Computed values

Within r2SCAN+rVV10 shifted to the HSE06 gap, Cs3CeAc2Te6 [C2/m] is found to have a refractive index at 589 nm normal to the ab plane of 2.20, an index of refraction along a at a wavelength of 589 nm of 2.30 and an index of refraction for b-polarized light (589 nm) of 2.30. Within r2SCAN shifted to the HSE06 gap, Be3WN4 [Pmn21] is found to have an index of refraction along a at a wavelength of 589 nm of 2.50, an index of refraction for b-polarized light (589 nm) of 2.51 and a c-axis refractive index at 589 nm of 2.58. Sr3Ce2ZrN6 [C2/m] was studied in r2SCAN shifted to the HSE06 gap, where its 589 nm index of refraction with vibration direction nearly normal to (001) equals 3.29, its index of refraction for b-polarized light (589 nm) equals 3.54 and its RI at 589 nm (vibration direction 3° from a) equals 3.59. YCsTeSe [R3m, #160] was studied in r2SCAN+rVV10 shifted to the HSE06 gap, where its ordinary index no at 589 nm (E ⊥ c) equals 2.64 and its c-axis refractive index at 589 nm equals 2.50.